Simulation summary

Q: What does one-shot HSE06 on r2SCAN+rVV10 orbitals and geometries give for a substrate-free ZrO2 film 8 cation layers thick, cut parallel to the (-101) plane of the monoclinic P21/c crystal (1 added O (peroxo) per side per 35 Å² cell) (remark: not checked against measurements; the k-mesh can miss a band edge)?
A: The electron affinity (from the bulk band edge, face with the higher vacuum level) is 3.61 eV and the electron affinity (from the bulk band edge, face with the lower vacuum level) is 2.48 eV.

Q: What does one-shot HSE06 on r2SCAN+rVV10 orbitals and geometries give for a substrate-free HfO2 film 6 cation layers thick, cut parallel to the (100) plane of the monoclinic P21/c crystal (O → NH substitution, 1 per 27 Å² on each side) (remark: not checked against measurements; sensitive to the arrangement of H; the k-mesh can miss a band edge)?
A: The electron affinity (from the bulk band edge, mean of both faces) is 1.33 eV.

Q: What does r2SCAN+rVV10 give for a slab model of the orthorhombic Pca21 Hf0.5Zr0.5O2 (100) surface (free-standing, 6 cation layers) (polarization along the c axis, alternating Hf/Zr layers, coverage of 4 H2O per 26 Å² on each surface) (remark: not checked against measurements; some molecules are loosely bound and turn easily; sensitive to the arrangement of H; the k-mesh can miss a band edge)?
A: The electron affinity (from the bulk band edge, polarization's positive face) is 1.05 eV and the electron affinity (from the bulk band edge, polarization's negative face) is 1.32 eV.